With DFT-r2SCAN, we obtain for Li4Ca2MgSi2N6 (C2/m, #12) a volume of 11 Å³ per atom.
Calculations on PbW2O8 (P2/c) with DFT-HSE06 yield a volume of 13 Å³ per atom.